Computed values

Cd4TeS2Se [Cm]
functional: HSE06
Cd<sub>4</sub>S<sub>3</sub>Se–Cd<sub>4</sub>Te<sub>3</sub>Se mixing energy (Cm endmembers as reference): 22.37 meV/atom